DFT results

According to PBEsol, SrSnCuSe3 [P2_1/m, no. 11] has a formation enthalpy of -0.84 eV atom⁻¹.
According to LDA, ordered SrAuIn0.5Ga2.5 [C2, no. 5] (remark: doubtful: it includes the strain energy of another functional's geometry) has a formation enthalpy of -0.57 eV atom⁻¹.
At the RPA@r2SCAN level, PbMoF6 [P312, no. 149] shows a formation enthalpy of -2.42 eV atom⁻¹.
According to PBEsol, Sc2CrNi9 [P4/mmm] has a formation enthalpy of -0.28 eV atom⁻¹.
At the rVV10 level, C6H4FNO [P21] shows a formation enthalpy of -0.19 eV atom⁻¹.
At the HSE06 level, ordered Cs0.5K0.5TlSe2 [I4, no. 79] shows a formation enthalpy of -0.74 eV atom⁻¹.
At the RPA@r2SCAN level, BSeS [P-1, no. 2] shows a formation enthalpy of -0.34 eV atom⁻¹.
According to r2SCAN, Au4AgGa [Cmmm, no. 65] has a formation enthalpy of -0.05 eV atom⁻¹.
At the r2SCAN+SOC level, Cu5Au2Al [I4/mmm, no. 139] shows a formation enthalpy of -0.12 eV atom⁻¹.
At the r2SCAN+rVV10 level, CaNi3Si2 [P6/mmm] (remark: doubtful: it includes the strain energy of another functional's geometry) shows a formation enthalpy of -0.60 eV atom⁻¹.
At the r2SCAN+D3(BJ) level, HfTi2SSe5 [P3m1, no. 156] shows a formation enthalpy of -1.42 eV atom⁻¹.
At the r2SCAN+D3(BJ) level, C7H7ClO4 [P-1] shows a formation enthalpy of -0.57 eV atom⁻¹.
At the LDA level, NpAu2Sn2 [I4/mmm, no. 139] (remark: not the ground state) shows a formation enthalpy of 0.11 eV atom⁻¹.
According to PBEsol, MgGa2SiO6 [P-6m2, no. 187] (remark: doubtful: it includes the strain energy of another functional's geometry) has a formation enthalpy of -2.01 eV atom⁻¹.
According to PBEsol, MgScS2 [R-3m, no. 166] has a formation enthalpy of -1.68 eV atom⁻¹.
According to PBEsol, WRuCoAl [Pmmm] has a formation enthalpy of -0.17 eV atom⁻¹.
At the HSE06 level, EuCo4P3 [P4/mmm] (remark: doubtful: it includes the strain energy of another functional's geometry) shows a formation enthalpy of -0.51 eV atom⁻¹.
According to PBEsol, TiMoCo4Ag2 [P-4m2, no. 115] has a formation enthalpy of 0.19 eV atom⁻¹.
According to MACE-MPA-0+D3(BJ) (machine-learned potential), Sr2PbSnO [P4/mmm, no. 123] has a formation enthalpy of -1.32 eV atom⁻¹.
At the RPA@r2SCAN level, YCuTe2 [P-3m1, no. 164] shows a formation enthalpy of -1.01 eV atom⁻¹.
At the r2SCAN level, ScPtAuAl [F-43m] shows a formation enthalpy of -0.95 eV atom⁻¹.
According to MACE-MPA-0 (machine-learned potential), SiTe3 [P4/mmm] has a formation enthalpy of 0.19 eV atom⁻¹.
According to AM05, Co4CuAl3 [P4mm] (remark: doubtful: it includes the strain energy of another functional's geometry) has a formation enthalpy of -0.18 eV atom⁻¹.
According to PBEsol, Co2FeNi6 [C2/m, no. 12] has a formation enthalpy of -0.02 eV atom⁻¹.